DFT results

MGGAC predicts that a (110)-oriented orthorhombic Te1 Ti1 surface (space group Pnma) (9.7-Å-thick slab) has a work function φ of 4.21 eV.

r²SCAN predicts that a (100)-oriented tetragonal Cd4 Fe1 O1 Se4 surface (space group I-4) (13.6-Å-thick slab) has a work function φ of 5.05 eV.

HSE06 gives a (100)-oriented monoclinic Ga1 In1 S1 Se1 surface (space group P2/m) (9.4-Å-thick slab) a work function φ of 4.69 eV.

PBEsol predicts that a (001)-oriented orthorhombic P1 S4 Sc5 surface (space group Immm) (9.1-Å-thick slab) has a work function φ of 3.11 eV.

HSEsol predicts that a (11-20)-oriented rhombohedral Ca1 Zn1 surface (space group R-3m) (6.5-Å-thick slab) has a work function φ of 3.20 eV.

r²SCAN predicts that a (010)-oriented monoclinic C2 N2 Ti3 V1 surface (space group Cm) (7.4-Å-thick slab) has a work function φ of 3.51 eV.

r2SCAN+rVV10 gives a (100)-oriented orthorhombic Cr1 Ir2 Rh1 surface (space group Ama2) (8.5-Å-thick slab) (remark: doubtful) a work function φ of 5.14 eV.

HSE06 gives a (010)-oriented orthorhombic As2 Cr1 Mo1 surface (space group Pmc21) (6.2-Å-thick slab) a work function φ of 3.14 eV.

SG4 predicts that a (010)-oriented monoclinic As1 Ni1 Ti2 surface (space group P21/m) (7.1-Å-thick slab) has a work function φ of 3.65 eV.

r²SCAN predicts that the (11-20) surface of Ag3Cu2Al3 (space group R3m) (4.2 Å film) has a work function φ of 4.34 eV.

r²SCAN gives a (110)-oriented cubic Hg1 Tl1 surface (space group Pm-3m) (8.0-Å-thick slab) a work function φ of 3.79 eV.

AM05 predicts that the (010) surface of PdZn5 (space group Cmmm) (5.8 Å film) has a work function φ of 3.31 eV.

r²SCAN gives a (100)-oriented tetragonal Ge2 La1 Mn1 Ti1 surface (space group I-4m2) (4.1-Å-thick slab) (remark: doubtful) a work function φ of 3.51 eV.

r²SCAN predicts that the (111) surface of VCr (space group Fd-3m) (6.6 Å film) has a work function φ of 4.23 eV.

r²SCAN predicts that a (110)-oriented cubic Pd1 Ti1 Zn2 surface (space group F-43m) (4.3-Å-thick slab) has a work function φ of 4.41 eV.

PBEsol predicts that a (101)-oriented tetragonal Ag4 Lu1 surface (space group I4/m) (10.5-Å-thick slab) has a work function φ of 4.35 eV.